[r2SCAN+rVV10] a-Si2N2O slab carrying 1.7 NH2, 3.4 OH and 3.4 NH per nm² of surface, etch step (*N)(*O)2Si(NH2) + HF(g) + HF(g) → (*N)(*O)2SiF + HF(g) + NH3(g) (HF replacing NH2, with a second HF as the proton's relay), site: Si, initial bonds: O 1.63 Å, O 1.64 Å, N 1.71 Å, N 1.72 Å, bond broken: 1.71 Å, cell area: 1.18 nm² (remark: one patch of a glass that a learned potential made; one site of one small amorphous model; the surface is metastable, as it has a lower form): pre-reaction highest occupied energy level of the slab with respect to vacuum = -5.58 eV, position of the slab's lowest empty level prior to reaction, with the vacuum level set to zero = -1.15 eV
[r2SCAN+rVV10] Si(110) with a monolayer of H (one on each outermost Si atom), etch step (*Si)(*SiH)2Si• + CHF3(g) → (*Si)(*SiH)2SiF + CHF2(g) (the dangling bond taking F from CHF3), 1.25 nm² supercell (remark: its k-points omit Γ, so the gap may be too wide): pre-reaction highest occupied energy level of the slab with respect to vacuum = -5.07 eV, position of the slab's lowest empty level prior to reaction, with the vacuum level set to zero = -3.87 eV, highest occupied eigenvalue of the reacted slab, referenced to the vacuum level, with no gas-phase products present = -5.45 eV
[r2SCAN+rVV10] H-covered Si(001)-2×1, strained by −1.5% in its plane, neutral In atom on Si's site, 2.29 nm² cell (remark: its k-points omit Γ, so the gap may be too wide): highest occupied level of the slab (with In in the top atomic layer, without that site's H, relative to vacuum) = -4.86 eV, lowest unoccupied level of the slab (with In in the top atomic layer, without that site's H, relative to vacuum) = -3.65 eV
[r2SCAN+rVV10] otherwise H-covered Si(110), reaction BH2* + H* → BH* + H2(g) (elimination from an adsorbed fragment; the group's H leaves with the other site's H) at two bonded surface atoms (Ge-BH2 and Ge-H), 1.25 nm² cell (remark: its k-points omit Γ, so the gap may be too wide): vacuum-aligned highest occupied eigenvalue of the initial slab = -5.29 eV, slab ε_LUMO referenced to the vacuum level (before reaction) = -3.41 eV, position of the slab's highest filled level on the vacuum scale following the reaction and release of any volatile product = -5.19 eV, slab LUMO energy relative to vacuum after the reaction step (any gaseous product removed) = -3.53 eV
[r2SCAN+rVV10] α-cristobalite SiO2(101) surface with 4.9 single silanol groups/nm², reaction O-H* + GeCl4 + MeNH2 → O-GeCl3* + MeNH2·HCl (first ligand exchange), 1.63 nm² surface cell: vacuum-aligned highest occupied eigenvalue of the initial slab = -8.31 eV, slab ε_LUMO referenced to the vacuum level (before reaction) = -1.60 eV, position of the slab's highest filled level on the vacuum scale following the reaction and release of any volatile product = -8.01 eV, slab LUMO energy relative to vacuum after the reaction step (any gaseous product removed) = -3.17 eV
[r2SCAN+rVV10] amorphous Si3N4 slab bearing 4.3 NH2 and 4.3 NH per square nanometer of surface, etch step (*N)2Si(OH)2 + H2O(g) → (*N)Si(OH)3 + *NH (H2O breaking the Si-N back bond, with a neighbouring group of the surface as the proton's relay; once the site has reacted with 1 H2O), site: Si, initial bonds: O 1.65 Å, O 1.66 Å, N 1.74 Å, N 1.74 Å, bond broken: 1.74 Å, cell area: 1.16 nm² (remark: one patch of a glass that a learned potential made; one site of one small amorphous model; the surface is metastable, as it has a lower form): pre-reaction highest occupied energy level of the slab with respect to vacuum = -4.54 eV, position of the slab's lowest empty level prior to reaction, with the vacuum level set to zero = -0.81 eV
[r2SCAN+rVV10] 2D MoS2 monolayer with one top S in 16 removed, etch step CF3I(g) → I and CF3, at the surface (CF3I breaking its C-I bond), 1.40 nm² supercell (remark: its k-points omit Γ, so the gap may be too wide): pre-reaction highest occupied energy level of the slab with respect to vacuum = -6.06 eV, position of the slab's lowest empty level prior to reaction, with the vacuum level set to zero = -4.84 eV
[r2SCAN+rVV10] hydroxylated bixbyite Y2O3(111), with 3.1 bridging OH per nm², reaction O-H* + O-Y(MeCp)2* → (O)2Y(MeCp)* + MeCpH (later ligand exchange; following O-H* + Y(MeCp)3 → O-Y(MeCp)2* + MeCpH; the grafted Y is bonded to one O and one OH of the surface), 1.94 nm² surface cell (remark: the initial surface has a lower form): vacuum-aligned highest occupied eigenvalue of the initial slab = -4.97 eV, slab ε_LUMO referenced to the vacuum level (before reaction) = -1.71 eV
[r2SCAN+rVV10] a-Al2O3 (7.2 F/nm²), etch step *AlF + *O + HF(g) + H2O(g) → *AlF-F + *O-H + H2O(g) (HF splitting its H-F bond over AlF and O, with H2O as the proton's relay), at a site with one Al whose initial F bond is 1.78 Å and whose O bonds are 1.80, 1.88, 1.88 and 1.88 Å, lateral cell area 1.11 nm² (remark: a surface atom is also pulled from its site; one patch of a glass that a learned potential made; one site of one small amorphous model; the surface is metastable, as it has a lower form): highest occupied eigenvalue of the reacted slab, referenced to the vacuum level, with no gas-phase products present = -8.76 eV, lowest unoccupied energy level of the slab relative to vacuum after the reaction step and removal of any gaseous product = -4.14 eV, post-reaction outward dipole of the simulation cell minus that of the pre-reaction surface (any gas-phase product excluded) = -0.13 e Å
[r2SCAN+rVV10] hydrogen-terminated Si(001)-2×1 surface, neutral Sb atom on Si's site, 2.36 nm² surface cell (remark: its k-points omit Γ, so the gap may be too wide): highest occupied state of the slab with Sb in the second atomic layer, with respect to vacuum = -3.67 eV, vacuum-aligned LUMO of the slab with antimony in the second atomic layer = -3.57 eV, highest occupied level of the slab (with Sb in the top atomic layer, without that site's H, relative to vacuum) = -5.05 eV, lowest unoccupied level of the slab (with Sb in the top atomic layer, without that site's H, relative to vacuum) = -3.68 eV
[r2SCAN+rVV10] bare Ge(111), with adatoms and rest atoms (2×2), etch step XeF2(g) → 2 F (each on 1 Ge) + Xe (near the surface, with no covalent bond to it) (XeF2 breaking its Xe-F bond), 1.66 nm² cell (remark: its k-points omit Γ, so the gap may be too wide): pre-reaction highest occupied energy level of the slab with respect to vacuum = -4.79 eV, position of the slab's lowest empty level prior to reaction, with the vacuum level set to zero = -4.20 eV
[r2SCAN+rVV10] hydroxylated m-HfO2(001) surface with 7.6 nm⁻² of bridging OH, reaction O-H* + O-ZnEt* → (O)2Zn* + C2H6 (later ligand exchange; following O-H* + ZnEt2 → O-ZnEt* + C2H6; the grafted Zn is bonded to two O and one OH of the surface), 1.06 nm² surface cell: position of the slab's highest filled level on the vacuum scale following the reaction and release of any volatile product = -6.59 eV, slab LUMO energy relative to vacuum after the reaction step (any gaseous product removed) = -3.02 eV, difference in surface-normal dipole per cell, reacted surface without any gaseous product minus the step's starting surface (positive towards the vacuum) = 0.19 e Å